Simulation summary

[optB86b-vdW] TaCrN2 (P4/mmm): volume per atom = 10 Å³ per atom
[PBE+D3(BJ)] Sb2SSeTe, 2D sheet, +4.5% equibiaxial in-plane strain: computed E_gap = 0.6 eV
[hybrid DFT (HSE06)] InSb3Se2Te4 (Cm) (remark: doubtful: the step to a band edge, which was taken from another method's bands, may not hold here): computed E_gap = 0.2 eV
[MACE-MPA-0+D3(BJ) (machine-learned potential)] Zn4Mg3O7 (Imm2), under +1.5% shear between [010] and [100]: E_strain = 0.176 meV atom⁻¹, shear stress = 0.314 GPa
[DFT (r2SCAN)] Co2Ge (P63/mmc), at 6 GPa: unit-cell parameter a = 3.927 Å, cell length c = 4.893 Å, density ρ = 9.679 g/cc, average nearest-neighbor distance = 2.327 Å, avg. NN distance at the Ge site (11 neighbors) = 2.469 Å; vs experimental value: Co2Ge (NiAs type, P63/mmc) at ambient pressure: a = 3.917, c = 5.045 Å; Co2Ge (hexagonal, P63/mmc) at ambient pressure: density 8.91 g/cm³
[MACE-MPA-0 (machine-learned potential)] CrMo7N8 (P3m1) (remark: doubtful; without LO-TO splitting): highest-frequency Γ mode without LO–TO splitting = 670 cm⁻¹
[DFT-PBE] NbLiCl6 (R-3): stiffness matrix element C13 = 8.93 GPa, stiffness matrix element C33 = 34.22 GPa, stiffness matrix element C44 = 9.88 GPa, Poisson's ratio (Voigt–Reuss–Hill average) = 0.224, v_L (polycrystal) = 3.183 km s⁻¹, polycrystalline shear wave velocity = 1.897 km s⁻¹
[DFT-PBEsol] Bi2Mg2Sr (P-3m1): stiffness matrix element C33 = 60.67 GPa, stiffness matrix element C44 = 25.93 GPa, Poisson's ratio (Voigt–Reuss–Hill average) = 0.234, v_L (polycrystal) = 3.398 km s⁻¹, polycrystalline shear wave velocity = 2.003 km s⁻¹, Θ_D (elastic) = 209.6 K